First-principles data

r²SCAN gives TlAl3Te5 [P21] an atomic volume of 35 Å3/atom.
r²SCAN+rVV10 gives Ni2O3 [R-3] an atomic volume of 9 Å3/atom.
r²SCAN predicts that KPH2 [P21/m] has an E_form of -0.4 eV atom⁻¹.
r²SCAN+rVV10 predicts that Rb3Au3Sb2 [R-3m] has a bulk modulus of 22 GPa.
r²SCAN+U predicts that FeScO3 [Pnma] has a shear modulus of elasticity of 90 GPa and a tensile modulus of 235 GPa.
r²SCAN gives Bi2O3 [I-43d] (nonmagnetic calculation) a density ρ of 7.07 g/cm3 and a cohesive energy of the solid of 3.74 eV atom⁻¹. In the lab, Bi2O3 (P21/c) shows a cohesive energy of 1735.6 kJ/mol (298 K, standard enthalpy of atomisation). In the lab, Bi2O3 (α (bismite), P21/c) shows a density of 9.371 g/cm³ (298 K, X-ray density).
GGA-PBE predicts that Sr2VI6 [R-3] has an E_form of -1.3 eV atom⁻¹.
GGA-PBE gives CsMn2SnS6 [Cmcm] an E_form of -0.7 eV atom⁻¹.